Calculated properties

At the r²SCAN level, the sodium lithium neptunium oxide Na$_{2}$LiNpO$_{4}$ (P2/m) shows a conduction-band density-of-states effective mass of 18 m0, a conduction band effective density of states N$_{c}$ at 300 K of 2e+21 per cm³, an energy distance to the next-lowest conduction band with the same spin orientation of 0.12 eV, a spin splitting between the conduction band edges of 0.46 eV, a hole eff. mass of 21 m0 and a valence-band density-of-states effective mass of 18 m0.
At the r2SCAN+U level, the magnesium zinc manganese oxide Mg$_{30}$ZnMnO$_{32}$ (P4/mmm) shows a conduction-band density-of-states effective mass of 0.24 m0, a conduction band effective density of states N$_{c}$ at 300 K of 3e+18 per cm³, an energy distance to the next-lowest conduction band with the same spin orientation of 1.07 eV, a spin splitting between the conduction band edges of 0.07 eV, a hole eff. mass of 33 m0 and a valence-band density-of-states effective mass of 12 m0.
At the r2SCAN+U level, SrCr(PO$_{4}$)$_{2}$ (C2/m) shows a conduction-band density-of-states effective mass of 1.9 m0, a conduction band effective density of states N$_{c}$ at 300 K of 6.6e+19 per cm³, an energy distance to the next-lowest conduction band with the same spin orientation of 2.96 eV, a spin splitting between the conduction band edges of 2.31 eV, a hole eff. mass of 4.2 m0 and a valence-band density-of-states effective mass of 5.2 m0.
At the r2SCAN+rVV10 level, ordered BaTe$_{0.8}$Se$_{0.2}$ (Immm) shows a conduction-band density-of-states effective mass of 0.96 m0, a conduction band effective density of states N$_{c}$ at 300 K of 2.4e+19 per cm³, a splitting between the lowest and second-lowest conduction bands of 0.06 eV, a hole eff. mass of 0.71 m0, a valence-band density-of-states effective mass of 1.1 m0 and an effective valence band density of states (300 K) of 2.9e+19 per cm³.
According to r2SCAN+U+rVV10, RbLi2MnCl6 (P1) has a conduction-band density-of-states effective mass of 5.4 m0, a conduction band effective density of states N$_{c}$ at 300 K of 3.1e+20 per cm³, a spin splitting between the conduction band edges of 2.61 eV, a hole eff. mass of 2.6 m0, a valence-band density-of-states effective mass of 1.8 m0 and an effective valence band density of states (300 K) of 6e+19 per cm³.
According to r²SCAN, Sc$_{7}$BCl$_{12}$ (R3) has a conduction-band density-of-states effective mass of 5.3 m0, a conduction band effective density of states N$_{c}$ at 300 K of 3.1e+20 per cm³, an energy distance to the next-lowest conduction band with the same spin orientation of 0.00 eV, a hole eff. mass of 9.1 m0, a valence-band density-of-states effective mass of 5.5 m0 and an effective valence band density of states (300 K) of 3.2e+20 per cm³.
At the r2SCAN+rVV10 level, HgBF$_{4}$ (C2/m) shows a conduction-band density-of-states effective mass of 0.94 m0, a conduction band effective density of states N$_{c}$ at 300 K of 2.3e+19 per cm³, a splitting between the lowest and second-lowest conduction bands of 4.40 eV, a hole eff. mass of 6.8 m0, a valence-band density-of-states effective mass of 15 m0 and an effective valence band density of states (300 K) of 1.5e+21 per cm³.
According to r²SCAN, Y$_{2}$Ag$_{3}$SbSe$_{6}$ (C2/m) has a conduction-band density-of-states effective mass of 1.1 m0, a conduction band effective density of states N$_{c}$ at 300 K of 2.7e+19 per cm³, a splitting between the lowest and second-lowest conduction bands of 0.72 eV, a hole eff. mass of 0.32 m0, a valence-band density-of-states effective mass of 0.84 m0 and an effective valence band density of states (300 K) of 1.9e+19 per cm³.
At the r2SCAN+rVV10 level, tin(II) thiocyanate (P-1) shows a conduction-band density-of-states effective mass of 1.9 m0, a conduction band effective density of states N$_{c}$ at 300 K of 6.5e+19 per cm³, a splitting between the lowest and second-lowest conduction bands of 0.52 eV, a hole eff. mass of 1.1 m0, a valence-band density-of-states effective mass of 2.6 m0 and an effective valence band density of states (300 K) of 1.1e+20 per cm³.
According to r²SCAN, ordered Ba$_{0.25}$Sr$_{0.75}$O (Pm-3m) has a conduction-band density-of-states effective mass of 1.2 m0, a conduction band effective density of states N$_{c}$ at 300 K of 3.3e+19 per cm³, a splitting between the lowest and second-lowest conduction bands of 0.00 eV, a hole eff. mass of 0.94 m0, a valence-band density-of-states effective mass of 5.8 m0 and an effective valence band density of states (300 K) of 3.5e+20 per cm³.
At the r2SCAN+U level, PbFe$_{3}$(CO$_{3}$)$_{4}$ (C2) shows a conduction-band density-of-states effective mass of 5.1 m0, a conduction band effective density of states N$_{c}$ at 300 K of 2.9e+20 per cm³, an energy distance to the next-lowest conduction band with the same spin orientation of 0.00 eV, a spin splitting between the conduction band edges of 0.19 eV, a hole eff. mass of 30 m0 and a valence-band density-of-states effective mass of 8.7 m0.
At the r²SCAN level, AgBiSCl$_{2}$ (Cmcm) shows a conduction-band density-of-states effective mass of 0.66 m0, a conduction band effective density of states N$_{c}$ at 300 K of 1.3e+19 per cm³, a splitting between the lowest and second-lowest conduction bands of 0.72 eV, a hole eff. mass of 1.1 m0, a valence-band density-of-states effective mass of 1.4 m0 and an effective valence band density of states (300 K) of 4.2e+19 per cm³.
According to r2SCAN+rVV10, NH$_{4}$H$_{2}$PO$_{3}$ (P2$_{1}$/c) has a conduction-band density-of-states effective mass of 5.2 m0, a conduction band effective density of states N$_{c}$ at 300 K of 3e+20 per cm³, a splitting between the lowest and second-lowest conduction bands of 0.00 eV, a hole eff. mass of 5.2 m0, a valence-band density-of-states effective mass of 6.5 m0 and an effective valence band density of states (300 K) of 4.2e+20 per cm³.
At the r²SCAN level, BaSb(PO$_{4}$)$_{2}$ (P-3) shows a conduction-band density-of-states effective mass of 2.4 m0, a conduction band effective density of states N$_{c}$ at 300 K of 9.3e+19 per cm³, an energy distance to the next-lowest conduction band with the same spin orientation of 4.08 eV, a hole eff. mass of 37 m0, a valence-band density-of-states effective mass of 25 m0 and an effective valence band density of states (300 K) of 3.2e+21 per cm³.
According to r2SCAN+U, the nickel palladium fluoride Ni$_{2}$PdF$_{6}$ (P-31m) has a conduction-band density-of-states effective mass of 5.5 m0, a conduction band effective density of states N$_{c}$ at 300 K of 3.2e+20 per cm³, an energy distance to the next-lowest conduction band with the same spin orientation of 0.00 eV, a spin splitting between the conduction band edges of 2.06 eV, a hole eff. mass of 3.9 m0 and a valence-band density-of-states effective mass of 5.2 m0.
According to r²SCAN, the lead yttrium fluoride PbYF$_{5}$ (C2/c) has a conduction-band density-of-states effective mass of 1.3 m0, a conduction band effective density of states N$_{c}$ at 300 K of 3.6e+19 per cm³, a splitting between the lowest and second-lowest conduction bands of 0.11 eV, a hole eff. mass of 4.0 m0, a valence-band density-of-states effective mass of 6.1 m0 and an effective valence band density of states (300 K) of 3.8e+20 per cm³.